Simulation summary

| Formula | System | Method | Length of the reacting Sc–O bond in the first reactant [Å] | Mayer bond order of the reacting Sc-O bond in the first reactant | Hirshfeld atomic charge on scandium in reactant 1 [e] | H–Si bond length (reacting bond, second reactant) [Å] | Mayer bond order of the reacting H-Si bond in the second reactant |
|---|---|---|---|---|---|---|---|
| gas-phase silylation Sc(acac)3 + SiH4 → Sc(SiH3)(acac)2 + Hacac | Hacac: acetylacetone (enol), acac: acetylacetonate | ωB97X-D3(BJ) | 2.09 | 0.92 | 0.54 | 1.48 | 0.96 |